- transition state of the gas-phase ligand exchange Mo(CH2CHCH2)Cp(CO)2 + BCl3 → MoCpCl(CO)2 + BCl2CH2CHCH2, S = 0 pathway, step 2 of 2: ωB97X-D3(BJ) r_B–C (bond formed during the reaction) 1.57 Å, MBO(B–C) for the bond formed during the reaction 1.14
- gaseous BMe2(Me-amd)⁻, doublet, anion of: (N,N'-dimethylacetamidinato)dimethylborane: ωB97X-D3(BJ) (remark: the ion is at best metastable) central atom–ligand distance d(B–C) 1.634 Å, central atom–ligand distance d(B–N) 1.595 Å, C–B–C interatomic angle 113 °, minimum C-B-N angle 114 °, widest C–B–N angle 115 °, N–B–N interatomic angle 83 °